Calculated properties

Crystal  Symmetry  Method  Remark  Elastic modulus C44 [GPa]  νH  vL (polycrystal) [km s⁻¹]  Transverse wave speed cT in a polycrystalline solid [km s⁻¹]  ΘD (elastic) [K]
AgCuHgS4Sn  #82  PET-OMAD-S (machine-learned potential)  -  22.78  0.386  3.859  1.662  198.6
MgNbNi2  #225  GGA-PBEsol  -  76.74  0.335  5.811  2.895  404.3
CdMnNi6  #187  PET-OMat-S (machine-learned potential)  -  54.19  0.330  5.140  2.588  375.7
BaCu2Sn2Y  #164  PET-MAD-S 1.6 (machine-learned potential)  -  30.87  0.255  3.870  2.220  249.4
GeLiLuNi  #216  optB86b-vdW  -  66.06  0.259  4.455  2.541  342.4
Ag4Ba2Ge3In  #115  PET-OMAD-S (machine-learned potential)  -  31.83  0.323  3.522  1.802  211.2
InNiO6Sc2  #146  CHGNet 0.3.0 (machine-learned potential)  -  48.99  0.299  5.653  3.027  442.9
Cu6MnMo  #187  MACE-MPA-0 (machine-learned potential)  not the ground state  43.46  0.364  4.818  2.227  318.4
AuCuPd2Sn4  #164  MACE-MPA-0 (machine-learned potential)  -  30.82  0.379  3.433  1.515  184.2
CoIn8Sc2  #123  PET-OMat-S (machine-learned potential)  -  24.02  0.320  3.631  1.867  221.2
AlBiO6Zn2  #146  MACE-MPA-0 (machine-learned potential)  -  65.25  0.318  6.260  3.233  482.2
Li3PSe4  #121  PET-OMAD-S (machine-learned potential)  -  13.67  0.378  3.413  1.514  180.3